First-principles data

We ran r2SCAN+rVV10 on SiH4 adsorbed on bare Cu(111) (coverage 1.14 per nm², intact) and found that its shortest Si-Cu bond length between adsorbate and surface is 2.36 angstrom, its shortest H-Cu bond length between adsorbate and surface is 1.61 angstrom and its largest change in Si–H bond distance upon adsorption is 0.199 angstrom.